First-principles data

BaBi4Sn4O15 (space group Cmc2_1) | DFT-r2SCAN | bulk elastic modulus: 85 GPa
RuIr2ZnGa2SnGe (space group Pnn2) | DFT-HSE06 | calculated direct gap Eg^dir: 0.29 eV
SiSF8 (space group R3) | DFT-HSE06 | calculated direct gap Eg^dir: 7.12 eV
Mg3AsP (space group P3m1) | r²SCAN+rVV10 | heat of formation: -0.77 eV atom⁻¹